Relaxed structures from a DFT study of these cases:
- C on O's site with added H near the interface of amorphous Al2O3 on amorphous In3GaZn2O8
- C on O's site near the interface of amorphous Al2O3 on amorphous In3GaZn2O8

They can include metastable forms and reference structures, such as a clean host or a free molecule. Learned potentials proposed many of the starting structures, and made any amorphous part.

A periodic cell (Al52CGa10In30O157Zn20, charge +3, net moment 1 μB), relaxed in r2SCAN:
270
Lattice="11 0 0 0 11 0 0 0 26.1985" pbc="T T T"
O 0.366 10.102 0.239
O 7.575 9.442 0.293
In 8.28 3.447 0.433
In 2.568 3.781 0.608
O 5.609 7.129 0.638
Zn 6.901 0.177 0.849
Zn 3.576 0.381 0.793
O 9.301 5.112 1.038
Ga 5.774 5.239 1.056
In 3.545 7.476 1.116
In 9.44 9.156 1.141
O 6.003 3.166 1.186
O 1.401 7.753 1.208
O 3.891 5.231 1.411
In 0.139 6.062 1.435
Zn 0.083 2.531 1.604
O 9.239 2.239 1.811
O 3.309 9.708 1.753
O 3.313 2.096 1.899
Zn 1.375 9.749 1.962
O 1.089 4.042 2.313
O 9.478 7.477 2.41
O 5.865 0.114 2.495
O 0.873 0.862 2.573
Zn 8.497 5.726 2.697
O 8.881 10.55 2.659
In 5.331 2.129 2.827
O 6.574 5.614 2.778
O 4.059 7.295 3.19
Ga 2.336 1.637 3.438
Zn 4.136 5.218 3.378
Ga 10.37 0.193 3.529
In 4.385 9.574 3.539
Zn 8.975 2.753 3.627
O 0.22 9.482 3.581
O 0.607 6.56 3.684
O 7.218 2.034 3.895
O 9.532 4.548 4.116
Ga 10.195 7.766 4.116
O 3.592 0.508 4.237
O 4.717 3.572 4.233
In 7.339 10.775 4.198
Zn 2.391 7.203 4.259
O 6.199 9.011 4.305
In 0.698 4.501 4.37
In 6.389 6.947 4.518
O 10.12 1.519 4.767
O 2.662 5.373 4.821
O 1.799 2.655 4.883
O 8.52 7.186 4.995
O 3.033 8.825 5.177
Zn 1.24 9.502 5.233
In 6.456 2.908 5.604
O 6.828 5.011 5.709
O 8.793 10.289 5.762
O 6.324 0.625 5.926
O 10.858 8.157 5.876
Zn 4.315 0.671 5.988
In 3.334 3.933 6.036
In 8.913 5.082 6.071
O 5.2 7.026 6.283
Zn 1.305 1.611 6.516
O 0.115 4.804 6.598
In 9.412 1.048 6.728
O 4.683 2.498 6.686
O 1.072 10.71 6.665
O 8.296 2.971 6.787
In 8.805 8.479 6.84
Zn 0.338 6.679 7.056
In 3.972 8.427 7.084
Zn 5.81 5.533 7.302
O 2.188 3.026 7.56
O 9.247 6.51 7.588
O 4.281 10.527 7.58
O 1.837 7.833 7.772
In 6.473 10.953 7.892
O 10.948 1.734 8.005
O 7.028 8.943 7.958
Ga 0.811 9.461 7.986
O 4.121 4.846 8.091
In 0.388 3.733 8.537
O 8.343 0.757 8.572
O 10.12 9.032 8.555
In 3.975 2.691 8.675
In 7.654 2.848 8.834
O 6.75 4.817 8.914
O 5.781 1.613 9.104
Zn 8.422 5.838 9.19
O 4.306 8.414 9.232
O 9.445 4.138 9.446
O 1.552 10.003 9.579
Zn 0.909 0.906 9.679
Zn 2.233 7.533 9.66
In 3.607 10.4 9.677
O 2.868 1.377 9.9
In 6.557 8.44 9.903
In 4.769 5.332 10.029
O 1.546 3.974 10.288
Ga 10.126 8.225 10.263
O 8.457 7.38 10.37
O 0.477 7.005 10.481
In 8.819 0.351 10.688
O 4.444 3.385 10.742
O 10.535 1.577 10.832
O 6.931 10.332 10.822
O 5.889 6.75 10.928
O 7.71 2.261 10.963
O 3.125 6.449 10.978
Zn 5.785 1.935 11.105
Ga 2.696 2.925 11.411
O 9.989 9.658 11.411
In 9.105 3.708 11.472
O 4.052 9.806 11.7
In 1.328 5.5 11.797
Zn 7.729 6.911 12.191
In 4.349 7.718 12.179
O 1.927 1.448 12.334
O 7.904 5.006 12.536
O 10.803 3.659 12.563
Zn 6.093 10.299 12.613
Ga 0.106 1.742 12.681
O 5.097 1.171 12.833
O 2.679 4.165 12.822
O 6.249 8.309 12.822
In 3.147 0.031 13.138
O 9.584 0.63 13.109
Ga 9.679 9.691 13.254
O 8.814 8.068 13.471
O 0.548 5.83 13.722
Zn 4.026 4.974 13.911
O 3.72 6.974 13.95
O 5.714 3.997 14.062
O 1.215 8.678 14.089
Ga 5.889 2.163 14.221
Al 7.584 4.334 14.164
Al 0.018 4.159 14.332
O 7.718 2.484 14.379
O 0.363 2.28 14.537
C 2.091 9.574 14.502
O 6.486 10.368 14.594
In 7.116 8.333 14.696
O 9.35 4.502 14.844
Al 0.752 7.071 14.903
O 9.779 10.055 15.087
In 9.213 1.149 15.217
O 7.305 5.76 15.349
O 2.96 9.179 15.549
O 10.217 7.176 15.848
Al 3.688 7.358 15.768
O 5.249 1.49 15.86
O 0.752 4.292 16.049
O 4.087 5.553 15.99
Al 9.026 5.828 15.96
O 5.595 7.566 16.014
O 1.981 6.72 16.055
Al 1.154 2.474 16.202
Al 6.19 10.987 16.209
O 2.952 3.256 16.268
Al 5.796 5.724 16.411
Al 9.811 8.866 16.375
Al 2.39 4.978 16.518
Al 1.86 10.279 16.537
O 8.096 8.445 16.674
O 7.814 0.405 16.775
O 1.907 0.971 16.774
O 10.352 2.061 16.836
Al 4.508 2.752 16.928
O 0.368 9.484 17.086
O 5.754 4.041 17.198
O 5.488 9.768 17.321
O 8.852 4.96 17.497
Al 6.549 8.192 17.516
Al 9.507 3.326 17.636
O 3.786 7.681 17.821
O 6.63 6.284 18.005
O 7.883 2.74 18.061
Al 7.183 4.378 18.203
O 2.652 10.162 18.195
O 2.354 5.183 18.311
Al 7.846 1.042 18.416
O 4.184 1.897 18.429
Al 4.152 9.292 18.387
Al 2.505 1.087 18.72
O 1.387 2.55 18.773
Al 0.833 9.497 18.834
Al 2.684 6.819 18.9
O 6.413 0.432 19.225
O 1.331 7.87 19.243
O 10.151 3.405 19.293
Al 1.181 4.272 19.318
O 6.782 8.463 19.269
O 9.322 0.76 19.381
O 10.169 9.01 19.406
Al 10.881 1.755 19.545
O 0.844 0.159 19.552
O 0.044 5.622 19.569
Al 7.203 6.738 19.735
O 7.496 4.681 19.941
Al 5.034 1.447 19.983
O 8.923 6.732 20.04
Al 10.664 7.336 19.999
Al 9.412 4.964 20.086
O 4.507 9.276 20.169
O 3.321 0.805 20.413
Al 6.35 9.895 20.378
Al 9.446 10.273 20.352
O 3.451 6.641 20.492
O 5.926 6.327 20.907
O 5.878 2.755 20.966
O 1.927 4.202 20.966
O 7.943 10.14 21.145
O 0.454 1.865 21.275
Al 4.806 7.687 21.301
O 5.514 0.285 21.444
Al 6.101 4.571 21.362
Al 0.952 0.156 21.524
Al 3.76 10.404 21.53
O 2.038 9.754 21.557
Al 2.978 5.449 21.694
O 0.107 7.357 21.717
O 9.775 4.625 21.781
O 10.402 10.386 21.794
O 6.155 8.713 21.985
Al 1.392 3.007 22.167
O 4.385 4.52 22.25
Al 6.45 1.598 22.307
Al 1.675 8.102 22.443
Al 0.133 5.702 22.64
O 3.612 8.209 22.574
O 8.134 2.133 22.674
Al 7.539 9.473 22.734
O 1.914 6.262 22.82
O 7.158 4.751 22.857
O 2.801 2.338 23.026
Al 8.707 3.85 22.952
O 0.678 4.005 23.362
O 3.941 10.819 23.359
O 1.01 0.401 23.452
Al 4.157 3.34 23.549
O 8.99 8.828 23.533
Al 10.445 9.959 23.493
O 7.028 0.004 23.633
O 5.589 2.304 23.718
Al 2.641 0.813 23.931
O 0.748 8.776 23.908
O 10.075 5.849 24.058
O 5.025 6.398 24.085
Al 4.154 7.863 24.217
Al 8.446 1.347 24.285
Al 6.563 5.701 24.261
Al 5.391 10.746 24.398
Al 9.309 7.329 24.53
O 9.816 0.28 24.607
O 9.263 3.329 24.586
O 5.42 9.034 24.82
O 7.592 7.04 24.87
Al 10.952 4.027 24.959
O 4.029 3.367 25.318
Al 0.482 0.679 25.404
O 2.839 8.05 25.364
O 2.299 0.697 25.607
Al 5.686 2.55 25.636
O 6.601 4.547 25.602
O 7.446 1.715 25.713
Al 1.042 8.42 25.676
Al 6.586 8.16 25.843
O 5.165 0.719 25.869
O 0.373 2.423 25.852
O 10.284 7.799 25.912
O 1.04 5.005 25.989

A periodic cell (Al52CGa10In30O157Zn20, charge +1, net moment 1 μB), relaxed in r2SCAN:
270
Lattice="11 0 0 0 11 0 0 0 26.1985" pbc="T T T"
O 0.32 10.07 0.221
O 7.545 9.467 0.252
In 8.218 3.492 0.438
O 5.536 7.156 0.611
In 2.557 3.747 0.66
Zn 6.93 0.226 0.818
Zn 3.583 0.348 0.782
O 9.237 5.161 0.979
Ga 5.728 5.268 1.045
In 3.467 7.458 1.098
In 9.404 9.124 1.094
O 5.976 3.172 1.164
O 1.322 7.737 1.155
O 3.856 5.219 1.42
In 0.096 6.027 1.415
Zn 0.056 2.403 1.645
O 9.189 2.223 1.732
O 3.275 9.677 1.731
O 3.288 2.038 1.915
Zn 1.342 9.732 1.961
O 1.049 3.958 2.279
O 5.862 0.099 2.438
O 9.465 7.478 2.379
O 0.872 0.79 2.609
O 8.872 10.526 2.608
O 6.54 5.634 2.743
Zn 8.47 5.724 2.684
In 5.317 2.106 2.812
O 3.989 7.275 3.151
Zn 4.158 5.207 3.42
Ga 2.352 1.55 3.491
In 4.342 9.492 3.53
Ga 10.33 0.104 3.574
Zn 8.9 2.734 3.556
O 0.598 6.504 3.589
O 0.239 9.435 3.609
O 7.174 1.986 3.915
O 9.465 4.525 3.995
Ga 10.223 7.726 4.087
O 4.717 3.538 4.222
In 7.307 10.736 4.168
O 3.642 0.432 4.253
In 0.667 4.439 4.32
Zn 2.346 7.139 4.253
O 6.186 8.97 4.26
In 6.443 6.919 4.543
O 10.079 1.541 4.667
O 2.66 5.309 4.81
O 1.797 2.579 4.923
O 8.568 7.156 4.982
O 2.991 8.75 5.16
Zn 1.216 9.496 5.313
In 6.363 2.894 5.614
O 8.919 10.23 5.596
O 6.875 4.998 5.671
O 10.912 8.084 5.853
Zn 4.374 0.53 6.033
O 6.435 0.583 6.018
In 8.976 5.04 6.024
In 3.188 3.898 6.147
O 5.158 6.925 6.217
O 0.116 4.802 6.337
In 9.229 1.073 6.563
Zn 1.239 1.589 6.567
O 4.55 2.396 6.636
O 8.216 2.981 6.758
In 8.954 8.452 6.814
O 1.349 10.652 6.798
Zn 0.425 6.561 7.036
In 3.908 8.288 7.049
Zn 5.859 5.497 7.275
O 9.373 6.464 7.596
O 4.402 10.332 7.587
O 10.746 1.723 7.766
O 2.112 2.939 7.762
O 1.829 7.75 7.827
O 7.181 8.821 7.867
In 6.515 10.834 8.01
O 4.173 4.737 8.054
Ga 0.956 9.464 8.122
O 8.379 0.699 8.544
O 10.226 9.091 8.639
In 3.988 2.588 8.691
In 7.699 2.863 8.812
O 6.818 4.877 8.905
O 5.906 1.736 8.998
In 0.368 3.162 9.066
O 4.394 8.058 9.142
Zn 8.571 5.772 9.177
O 9.44 4.019 9.624
In 6.559 8.154 9.721
Zn 2.226 7.555 9.776
O 1.842 9.702 9.755
In 4.013 10.133 9.755
O 3.267 1.091 9.963
In 4.743 5.347 9.979
Ga 10.147 8.194 10.3
O 6.234 10.194 10.308
In 9.175 0.368 10.443
Zn 1.471 0.503 10.419
O 8.498 7.324 10.384
O 1.66 3.906 10.507
O 0.48 6.994 10.643
O 10.89 1.55 10.713
O 4.534 3.378 10.765
Zn 5.829 1.805 10.986
O 7.835 2.014 10.999
O 3.145 6.405 11.041
O 5.949 6.614 11.037
O 9.971 9.679 11.426
Ga 2.909 3.004 11.607
In 8.911 3.66 11.646
In 1.368 5.506 11.913
O 4 9.618 11.851
Zn 7.814 6.931 12.241
O 2.056 1.43 12.272
In 4.467 7.597 12.261
Zn 5.962 10.242 12.425
O 5.164 1.131 12.749
O 10.659 3.641 12.672
Ga 0.305 1.865 12.816
O 7.927 5.041 12.755
O 6.391 8.37 12.805
O 2.735 4.202 12.983
O 10.056 0.587 13.296
Ga 10.004 9.609 13.35
In 3.184 10.937 13.277
O 8.967 8.03 13.475
O 0.506 5.795 13.84
O 3.704 6.942 13.992
Zn 4.072 4.964 14.088
O 0.968 8.766 14.077
Ga 5.928 2.073 14.173
O 5.724 3.925 14.176
O 7.771 2.436 14.307
Al 7.551 4.3 14.331
Al 10.979 4.181 14.458
O 0.732 2.534 14.562
O 6.402 10.457 14.599
In 7.261 8.541 14.686
C 1.844 9.721 14.651
Al 0.689 7.14 14.924
O 9.479 9.976 15.138
O 9.336 4.422 15.168
In 9.162 1.073 15.252
O 7.282 5.738 15.446
O 2.845 9.12 15.573
Al 3.651 7.416 15.773
O 5.23 1.551 15.852
O 10.203 7.225 15.923
O 1.927 6.715 16.047
O 5.596 7.633 15.979
O 4.065 5.62 16.091
Al 8.953 5.962 16.082
Al 6.119 0.037 16.236
Al 1.224 2.507 16.293
O 2.933 3.369 16.282
O 0.582 4.284 16.416
Al 5.769 5.804 16.478
Al 9.762 8.893 16.483
Al 1.778 10.345 16.483
Al 2.338 5.044 16.614
O 10.387 2.001 16.734
O 8.069 8.374 16.731
O 7.758 0.412 16.787
O 2.005 1.021 16.814
Al 4.509 2.835 16.911
O 0.28 9.593 17.116
O 5.765 4.09 17.234
Al 9.736 3.547 17.327
O 5.427 9.823 17.343
Al 6.475 8.233 17.509
O 8.894 5.15 17.646
O 8.052 2.854 17.831
O 3.76 7.716 17.835
O 6.576 6.358 18.033
Al 7.247 4.399 18.174
O 2.583 10.19 18.2
Al 7.876 1.198 18.354
O 4.195 1.97 18.409
O 2.357 5.242 18.379
Al 4.08 9.337 18.379
Al 2.525 1.136 18.689
O 1.421 2.588 18.742
Al 0.817 9.573 18.832
Al 2.65 6.883 18.932
O 10.243 3.504 19.119
O 6.441 0.576 19.183
O 1.303 7.948 19.249
Al 1.106 4.32 19.289
O 6.745 8.538 19.257
O 9.306 0.867 19.362
O 10.125 9.079 19.382
Al 10.874 1.832 19.478
O 0.032 5.729 19.535
O 0.799 0.219 19.555
Al 7.17 6.812 19.726
O 7.48 4.694 19.916
Al 9.396 5.02 19.945
Al 5.042 1.534 19.963
O 8.883 6.795 20.04
Al 10.617 7.413 19.986
O 4.472 9.343 20.152
Al 6.325 9.99 20.323
Al 9.419 10.367 20.312
O 3.314 0.88 20.379
O 3.42 6.707 20.513
O 5.905 6.38 20.898
O 5.869 2.819 20.971
O 1.86 4.268 20.959
O 7.913 10.211 21.1
O 0.412 1.934 21.234
Al 6.106 4.62 21.344
Al 4.779 7.746 21.299
O 5.506 0.357 21.391
Al 0.912 0.225 21.5
O 2.015 9.828 21.536
Al 3.74 10.487 21.487
O 9.805 4.617 21.634
Al 2.934 5.495 21.69
O 0.068 7.441 21.697
O 10.363 10.45 21.768
O 6.114 8.779 21.965
Al 1.333 3.067 22.148
O 4.347 4.568 22.233
Al 6.469 1.658 22.317
Al 1.642 8.163 22.416
Al 0.057 5.745 22.558
O 3.563 8.246 22.568
O 8.132 2.272 22.691
Al 7.49 9.558 22.687
O 7.146 4.838 22.845
O 1.836 6.299 22.803
O 2.747 2.409 23.022
Al 8.777 4.073 22.982
O 3.928 10.888 23.303
O 0.988 0.475 23.417
O 0.594 4.04 23.361
Al 4.122 3.392 23.537
O 8.923 8.882 23.484
Al 10.377 9.987 23.451
O 6.968 0.071 23.566
O 5.553 2.366 23.699
O 9.762 5.857 23.795
Al 2.623 0.86 23.9
O 0.711 8.846 23.875
O 4.954 6.425 24.066
Al 6.5 5.747 24.245
Al 4.098 7.897 24.207
Al 8.525 1.52 24.279
Al 9.194 7.358 24.442
Al 5.362 10.79 24.361
O 9.798 0.314 24.578
O 9.299 3.329 24.607
O 5.348 9.081 24.81
O 7.499 7.101 24.852
Al 0.018 3.847 24.999
O 3.978 3.374 25.314
O 2.772 8.041 25.336
Al 0.491 0.606 25.374
O 2.306 0.6 25.567
Al 5.654 2.569 25.609
O 6.547 4.587 25.581
Al 0.982 8.414 25.635
O 7.428 1.763 25.667
O 5.146 0.75 25.838
O 10.23 7.77 25.797
Al 6.511 8.209 25.837
O 0.418 2.324 25.876
O 0.997 4.95 25.974

A periodic cell (Al52CGa10In30O157Zn20), relaxed in r2SCAN:
270
Lattice="11 0 0 0 11 0 0 0 26.1985" pbc="T T T"
O 0.323 10.064 0.221
O 7.535 9.467 0.262
In 8.262 3.506 0.367
In 2.549 3.74 0.658
O 5.558 7.148 0.697
Zn 6.91 0.228 0.805
Zn 3.594 0.322 0.761
O 9.217 5.174 1.029
Ga 5.732 5.25 1.061
In 3.467 7.44 1.109
In 9.394 9.112 1.087
O 5.963 3.181 1.162
O 1.306 7.732 1.187
O 3.85 5.207 1.435
In 0.077 6.028 1.416
Zn 0.05 2.4 1.626
O 9.182 2.232 1.702
O 3.269 9.669 1.743
O 3.289 2.02 1.913
Zn 1.335 9.713 1.965
O 1.037 3.956 2.283
O 5.847 0.097 2.439
O 9.432 7.492 2.415
O 0.865 0.776 2.578
O 8.857 10.518 2.587
Zn 8.448 5.721 2.722
In 5.321 2.111 2.798
O 6.516 5.603 2.788
O 3.942 7.263 3.176
Zn 4.131 5.189 3.429
Ga 10.325 0.091 3.528
Ga 2.341 1.532 3.472
Zn 8.866 2.74 3.514
O 0.566 6.502 3.618
O 0.243 9.435 3.643
In 4.296 9.459 3.557
O 7.159 1.976 3.927
O 9.439 4.508 4.026
Ga 10.2 7.732 4.113
In 7.277 10.705 4.141
O 4.698 3.516 4.222
O 3.573 0.38 4.275
In 0.644 4.428 4.321
Zn 2.308 7.12 4.277
O 6.152 8.936 4.251
O 10.046 1.525 4.599
In 6.416 6.891 4.569
O 2.65 5.288 4.829
O 1.778 2.568 4.89
O 8.546 7.134 5.016
O 2.942 8.723 5.208
Zn 1.179 9.496 5.382
In 6.329 2.892 5.617
O 8.876 10.183 5.562
O 6.86 5.001 5.684
O 10.86 8.094 5.899
Zn 4.351 0.51 6.033
O 6.392 0.521 5.989
In 8.965 5.012 6.066
In 3.162 3.865 6.162
O 0.11 4.845 6.32
O 5.136 6.901 6.25
In 9.16 1.069 6.462
Zn 1.19 1.581 6.52
O 4.54 2.371 6.629
O 8.142 2.971 6.751
In 8.904 8.421 6.819
O 1.237 10.655 6.874
Zn 0.402 6.569 7.072
In 3.879 8.25 7.083
Zn 5.862 5.472 7.311
O 10.629 1.969 7.516
O 4.361 10.291 7.583
O 2.125 2.847 7.729
O 9.372 6.449 7.669
O 1.784 7.771 7.877
O 7.165 8.747 7.902
In 6.479 10.778 7.99
O 4.169 4.705 8.067
Ga 0.944 9.488 8.234
O 8.374 0.591 8.39
In 3.982 2.543 8.704
In 7.775 2.801 8.843
O 10.183 9.206 8.804
O 5.938 1.717 8.948
O 6.835 4.836 8.909
In 0.382 3.036 9.079
O 4.395 8.014 9.172
Zn 8.651 5.61 9.263
O 9.461 3.871 9.701
Zn 2.285 7.57 9.827
In 6.564 8.085 9.779
O 1.866 9.651 9.846
In 4.027 10.114 9.781
O 3.286 1.042 9.959
In 4.755 5.225 10.019
In 9.274 0.155 10.192
O 6.201 10.129 10.223
Ga 10.12 8.115 10.345
O 10.916 1.351 10.374
O 1.805 3.821 10.376
O 8.494 7.223 10.408
O 0.515 7.01 10.65
Zn 1.559 0.447 10.663
O 4.55 3.286 10.764
Zn 5.925 1.788 10.936
O 7.942 1.754 10.864
O 3.178 6.36 11.063
O 5.987 6.486 11.085
O 9.813 9.578 11.533
Ga 2.892 2.874 11.616
In 1.352 5.41 11.812
O 4.025 9.504 11.849
In 9.211 3.042 11.858
Zn 7.836 6.523 12.188
O 2.126 1.343 12.348
In 4.527 7.449 12.294
O 10.85 4.049 12.423
Zn 5.907 10.265 12.437
O 5.416 1.121 12.648
O 7.927 4.626 12.578
O 6.388 8.396 12.719
O 2.8 4.207 12.886
O 9.888 1.364 13.201
Ga 9.826 9.143 13.325
Ga 0.7 1.19 13.53
O 8.81 7.617 13.548
In 3.041 9.894 13.588
O 0.764 5.882 13.933
O 3.462 7.807 14.004
Al 0.017 4.262 14.15
O 0.585 8.921 14.056
Ga 5.908 2.006 14.157
O 5.656 3.856 14.163
Al 7.498 4.241 14.243
O 7.693 2.452 14.449
Zn 3.835 4.4 14.387
C 1.152 10.383 14.379
O 0.871 2.75 14.635
In 7.144 8.5 14.646
O 6.31 10.429 14.621
O 9.3 9.997 14.894
O 9.459 4.507 14.986
Al 0.726 7.267 14.964
In 9.136 1.153 15.206
O 7.269 5.716 15.327
O 4.045 5.761 15.839
Al 3.658 7.587 15.804
O 5.242 1.561 15.888
Al 8.989 5.972 15.909
O 10.193 7.307 15.884
O 5.605 7.676 15.957
O 3.223 9.408 16.054
Al 6.183 0.069 16.24
O 3.002 3.518 16.235
O 1.94 6.918 16.153
Al 1.718 10.433 16.283
Al 1.211 2.61 16.411
Al 5.761 5.852 16.39
Al 9.706 8.992 16.364
O 10.382 2.067 16.69
Al 2.326 5.198 16.676
O 8.038 8.47 16.663
O 7.832 0.435 16.776
O 2.027 1.085 16.78
Al 4.537 2.859 16.927
O 0.639 4.326 16.859
O 0.227 9.695 17.032
O 5.732 4.177 17.19
Al 9.795 3.615 17.366
O 5.553 9.882 17.384
O 8.893 5.186 17.493
Al 6.493 8.265 17.534
Al 3.909 9.434 17.738
O 8.047 2.916 17.805
O 3.899 7.703 17.873
O 6.608 6.398 17.967
Al 7.267 4.486 18.103
Al 7.903 1.268 18.332
O 2.541 10.29 18.331
O 4.171 2.036 18.422
O 2.504 5.334 18.426
Al 2.52 1.139 18.721
O 1.412 2.589 18.753
Al 0.81 9.635 18.771
Al 2.737 6.994 18.988
O 6.44 0.673 19.134
O 10.201 3.515 19.161
Al 1.138 4.377 19.17
O 1.31 7.991 19.159
O 6.822 8.564 19.257
O 9.274 0.898 19.397
O 10.135 9.113 19.359
Al 10.854 1.867 19.537
O 0.039 5.746 19.489
O 0.741 0.249 19.59
Al 7.198 6.836 19.706
O 7.496 4.763 19.862
Al 10.651 7.442 19.934
Al 5.035 1.602 19.965
Al 9.415 5.045 19.976
O 8.915 6.817 20.031
Al 6.301 10.086 20.168
O 4.593 9.369 20.313
Al 9.387 10.362 20.31
O 3.332 0.943 20.412
O 3.409 6.796 20.587
O 5.862 2.915 20.944
O 1.863 4.303 20.914
O 5.9 6.43 20.857
O 7.855 10.139 21.071
O 0.408 1.95 21.274
Al 6.098 4.7 21.33
O 5.58 0.448 21.385
Al 4.812 7.832 21.36
Al 0.887 0.224 21.503
Al 3.754 10.508 21.456
O 2.021 9.855 21.551
O 9.8 4.636 21.654
Al 2.918 5.531 21.687
O 0.112 7.456 21.65
O 10.321 10.469 21.78
Al 1.358 3.106 22.116
O 4.339 4.622 22.249
Al 6.449 1.77 22.276
O 6.118 8.615 22.316
Al 1.666 8.17 22.42
Al 0.06 5.773 22.554
O 3.534 8.239 22.641
O 8.121 2.282 22.707
Al 7.496 9.526 22.688
O 7.144 4.872 22.842
O 1.822 6.297 22.827
O 2.75 2.426 23.023
Al 8.776 4.085 23.004
O 0.611 4.054 23.347
O 3.966 10.912 23.278
O 0.987 0.459 23.432
Al 4.111 3.434 23.544
O 8.944 8.88 23.495
Al 10.387 9.977 23.454
O 7.028 0.052 23.628
O 5.559 2.421 23.692
O 9.77 5.896 23.788
Al 2.637 0.857 23.878
O 0.71 8.831 23.884
Al 8.414 1.367 24.24
O 4.923 6.392 24.21
Al 4.094 7.888 24.248
Al 6.497 5.763 24.26
Al 5.377 10.756 24.356
Al 9.185 7.371 24.455
O 9.793 0.299 24.586
O 9.314 3.382 24.618
O 7.497 7.104 24.895
O 5.273 9.094 24.943
Al 0.04 3.837 24.975
O 3.973 3.382 25.322
Al 0.501 0.599 25.354
O 2.752 8.012 25.375
O 2.322 0.585 25.55
Al 5.655 2.582 25.603
O 6.566 4.583 25.587
Al 0.977 8.403 25.645
O 7.422 1.767 25.667
O 5.151 0.76 25.819
O 10.226 7.755 25.822
O 0.444 2.319 25.867
Al 6.49 8.201 25.875
O 0.986 4.944 25.982
